DFT results

Crystal & Symmetry & Functional & Result \\
\hline
Ba2ZnSbN & P21/m & r2SCAN+rVV10 & electrons per atom (filled shells, Ba 5p) 6.0; band centre from the valence band top (filled shells, Ba 5p) -13.22 eV; electrons per atom (filled shells, Zn 3d) 9.9; band centre from the valence band top (filled shells, Zn 3d) -7.14 eV; electrons per atom (filled shells, Sb 5s) 1.8; band centre from the valence band top (filled shells, Sb 5s) -8.95 eV \\
C₁₃H₁₅O₄P & P2₁ & r2SCAN+rVV10 & electrons per atom (filled shells, O 2p) 4.8; band centre from the valence band top (filled shells, O 2p) -4.66 eV \\
Ba6Nd2Ti4O17 & P63/mmc & r²SCAN & electrons per atom (filled shells, Ba 5p) 5.9; band centre from the valence band top (filled shells, Ba 5p) -11.13 eV; electrons per atom (filled shells, Nd 5d) 1.4; band centre from the valence band top (filled shells, Nd 5d) -2.80 eV; electrons per atom (filled shells, Ti 3d) 2.1; band centre from the valence band top (filled shells, Ti 3d) -2.73 eV \\
MgNi₃N & Pm3̄m & r²SCAN & electrons per atom (filled shells, Ni 3d) 8.9; band centre from the Fermi level (filled shells, Ni 3d) -1.93 eV; electrons per atom (filled shells, N 2p) 4.4; band centre from the Fermi level (filled shells, N 2p) -6.75 eV \\